Mg2Zn5O7 [Imm2, orthorhombic] by M06-SX → calculated width of the largest electronic gap close to EF 3.141 eV, calculated energy gap between occupied and unoccupied states 3.141 eV
sodium nickel fluoride [Cmcm, orthorhombic] by mBJ (remark: not the ground state) → calculated width of the largest electronic gap close to EF 6.546 eV, calculated energy gap between occupied and unoccupied states 6.546 eV
BaSn2O3 [Pca21], N substituting for O (site 2 of 3), 1 in 12 by PBEsol → calculated width of the largest electronic gap close to EF 1.059 eV
Ba3CaRu2O9 [P63/mmc] by evGW0@r2SCAN (remark: not the ground state; doubtful: a missing or small moment may come from starting with too little spin, or none) → calculated width of the largest electronic gap close to EF 1.941 eV, calculated energy gap between occupied and unoccupied states 1.941 eV
Cu2ZnSnO4 [C2/m], Cd substituting for Zn, 1 in 4 by r2SCAN → calculated width of the largest electronic gap close to EF 0.658 eV, calculated energy gap between occupied and unoccupied states 0.658 eV
SnPt2S2Se4 [C2/m], neutral Sn-on-Pt antisite, 27-atom cell by HSE06 → calculated width of the largest electronic gap close to EF 1.147 eV, calculated energy gap between occupied and unoccupied states 1.147 eV
ordered Ga0.75Al0.25N [R3m, rhombohedral], point defect Al_{Ga}^0 (site 2 of 3), 32-atom cell by DD-PBE0 → calculated width of the largest electronic gap close to EF 3.862 eV, calculated energy gap between occupied and unoccupied states 3.862 eV [experiment: Ga0.75Al0.25N (alloy, amorphous): optical gap 4.1 eV (film, from transmission cutoff near 300 nm, UV-visible transmission)]
LaCrP2O8 [P-3, trigonal], point defect Va_{O}^0 (3-fold site), 36-atom cell by r2SCAN+rVV10 → calculated width of the largest electronic gap close to EF 3.058 eV, calculated energy gap between occupied and unoccupied states 3.058 eV
Y6IrO12 [R-3, rhombohedral], point defect O_{i}^0, 38-atom cell by HSE06 → calculated width of the largest electronic gap close to EF 2.728 eV, calculated energy gap between occupied and unoccupied states 1.906 eV, total spin moment ms of the cell 6 Bohr magnetons, largest single-site spin moment (m_max) 1.482 Bohr magnetons
In6PAs5 [R3, rhombohedral] by r2SCAN+D4 → calculated width of the largest electronic gap close to EF 0.282 eV, calculated energy gap between occupied and unoccupied states 0.282 eV
α-sodium thioantimonate, point defect Va_{Sb}^0, 32-atom cell by HSE06 → calculated width of the largest electronic gap close to EF 1.344 eV, calculated energy gap between occupied and unoccupied states 1.344 eV, total spin moment ms of the cell 3 Bohr magnetons, largest single-site spin moment (m_max) 0.506 Bohr magnetons
In2Ga2S3Se [R3m, rhombohedral], point defect Va_{In}^0 (site 2 of 2), 32-atom cell by rVV10 → calculated width of the largest electronic gap close to EF 0.438 eV, calculated energy gap between occupied and unoccupied states 0.000 eV
AgCuCdSiTe4 [I-4, tetragonal], point defect Bi_{Si}, 1 in 5 by DD-r2SCANH → calculated width of the largest electronic gap close to EF 0.621 eV, calculated energy gap between occupied and unoccupied states 0.500 eV, total spin moment ms of the cell 1 Bohr magnetons, largest single-site spin moment (m_max) 0.101 Bohr magnetons
vanadium oxydifluoride [Cc, monoclinic], point defect Cr_{V}, 1 in 8 by HSE06 (remark: doubtful: the cell isn't fully relaxed) → calculated width of the largest electronic gap close to EF 2.304 eV, calculated energy gap between occupied and unoccupied states 2.304 eV, total spin moment ms of the cell 9 Bohr magnetons, largest single-site spin moment (m_max) 2.503 Bohr magnetons
manganese(II) sulfide [I-4m2, tetragonal] by SOGGA → calculated width of the largest electronic gap close to EF 0.747 eV, calculated energy gap between occupied and unoccupied states 0.747 eV
Mn4SnO8 [C2/m, monoclinic], point defect S_{O} (site 2 of 3), 1 in 16 by LDA (remark: not the ground state) → calculated width of the largest electronic gap close to EF 0.380 eV, calculated energy gap between occupied and unoccupied states 0.380 eV
Ag2FeSiS4 [Pc, monoclinic] by LDA (remark: doubtful) → calculated width of the largest electronic gap close to EF 0.253 eV
ordered Cd0.625Hg0.375Te [Cm, monoclinic] by HSE06 → calculated width of the largest electronic gap close to EF 0.752 eV, calculated energy gap between occupied and unoccupied states 0.752 eV
Pb5S2Se2Te [Cm, monoclinic] by HSE06 → calculated width of the largest electronic gap close to EF 0.846 eV, calculated energy gap between occupied and unoccupied states 0.846 eV
PbSnS2 [P1], Ge substituting for Sn (site 3 of 3), 1 in 6 by HSE06 → calculated width of the largest electronic gap close to EF 0.438 eV, calculated energy gap between occupied and unoccupied states 0.438 eV [experiment: undoped PbSnS2 (Pnma): optical gap 1.05 eV]
Ba8Sb4OH2 [I4/mmm, tetragonal] by TPSSh → calculated width of the largest electronic gap close to EF 1.145 eV, calculated energy gap between occupied and unoccupied states 1.145 eV
RbCd4P2As [R-3m] by HSE06 → calculated width of the largest electronic gap close to EF 0.554 eV, calculated energy gap between occupied and unoccupied states 0.554 eV
Sr2FeAsO6 [I4/m, tetragonal] by PBEsol (remark: not the ground state) → calculated width of the largest electronic gap close to EF 0.305 eV, calculated energy gap between occupied and unoccupied states 0.305 eV
NaAlH4 [I41/a] by PBEsol → calculated width of the largest electronic gap close to EF 4.363 eV, calculated energy gap between occupied and unoccupied states 4.363 eV